Simulation summary

- Bi4Br2CaO6 [I4/mmm]: HSE06+D3(BJ) (remark: without LO-TO splitting) highest phonon wavenumber at q = 0 (without LO–TO splitting) 542 cm^-1
- AgK2S6Yb3 [C2/m]: hybrid DFT (HSE06) (remark: doubtful: a missing or small moment may come from starting with too little spin, or none) electronic density of states near the Fermi level (within about 0.4 eV) 0.594 states/eV per atom
- CsInMo2O8 [P-3m1], uniaxial strain ε = +1.2% along [11-20]: DFT (r2SCAN) (remark: doubtful) conduction-band effective mass 2.84 m₀
- N2OZr2 [C2/m], +2% biaxial strain parallel to (100): DFT (r2SCAN) (remark: doubtful) E_strain 10.08 meV/atom
- Cu4NiSn [C2]: hybrid DFT (HSE06) theoretical electronic band gap 0.00 eV
- As2Ge3S3Te3 [R3m], on the lattice of Sc2Ge3S3Te3: r2SCAN+rVV10 mean nearest-neighbour distance 2.651 Å, mean radius of the first coordination shell around the arsenic site 2.777 Å
- As4BiGaIn4 [R3m]: rSCAN theoretical electronic band gap 0.00 eV
- GaInPAs [Pmm2], at 1 GPa: DFT (PBEsol) average volume per atom 23.6 Å^3/atom
- CdPbSe2 [P3m1], pressure: 4 GPa: DFT (r2SCAN) conduction-band effective mass 0.75 m₀
- Ga5N3P2 [R3m], +3% biaxial strain parallel to (0001): SevenNet-l3i5 (machine-learned potential) E_strain 13.21 meV/atom, average of the two in-plane principal stresses (tension taken as positive) 4.650 GPa
- AsCaIn2 [P4/mmm]: hybrid DFT (HSE06) theoretical electronic band gap 0.00 eV
- ordered Hg0.4Cd0.6Se0.8Te0.2 [Imm2], +2% biaxial strain parallel to (100): SOGGA11 E_strain 4.343 meV/atom, average of the two in-plane principal stresses (tension taken as positive) 1.227 GPa
- AgPdSc2 [Fm-3m]: r2SCAN-L average volume per atom 19.0 Å^3/atom
- LaTlS2 [R-3m]: optB88-vdW (remark: without LO-TO splitting) highest phonon wavenumber at q = 0 (without LO–TO splitting) 240 cm^-1
- As2O6Ra [P-31m], uniaxial strain ε = +2.4% along [1-100]: DFT (PBEsol) theoretical direct gap E_g,dir 3.345 eV
- trirutile O6Ta2V, -1% biaxial strain parallel to (100): hybrid DFT (HSE06) (remark: not the ground state) theoretical electronic band gap 1.38 eV
- Cd3HgS4 [Amm2], -0.75% biaxial strain in the (010) plane: hybrid DFT (HSE06) lattice constant a 4.165 Å, unit-cell edge length b 10.21 Å, c 10.10 Å, crystal density 5.154 g/cm^3, mean nearest-neighbour distance 2.514 Å, smallest first-neighbour distance of mercury 2.510 Å
- NiCo2 [Fd-3m], on the lattice of RhCo2: MACE-MPA-0 (machine-learned potential) modulus of rigidity (Hill average) 64.81 GPa, Hill-averaged Young's modulus 169.4 GPa, elastic stiffness coefficient c11 212.6 GPa, elastic stiffness coefficient c12 113.5 GPa, elastic stiffness coefficient c44 77.55 GPa, Poisson's ratio (Voigt–Reuss–Hill average) 0.307
- Mn2Rh3Sb [P-3m1]: DFT (r2SCAN) lowest Γ-point phonon frequency excluding acoustic modes (imaginary reported as negative) 134.6 cm^-1
- PtSe [R-3m]: hybrid DFT (HSE06) theoretical electronic band gap 0.00 eV
- ordered InP0.5As0.5 [Pm], +1.5% biaxial strain parallel to (100): PET-OMAD-S (machine-learned potential) E_strain 4.005 meV/atom, average of the two in-plane principal stresses (tension taken as positive) 1.566 GPa
- AlIn2Te4 [I-4]: MS-B86bl formation enthalpy -0.31 eV per atom
- Co5Ge [P-3m1], pressure: 10 GPa: DFT (r2SCAN) magnetic moment per atom 1.43 Bohr magnetons per atom
- FeLiO3 [R-3]: DFT (PBEsol) hole conductivity effective mass (directional harmonic mean) 2.627 m₀, largest local spin magnetic moment μ_spin 2.100 Bohr magnetons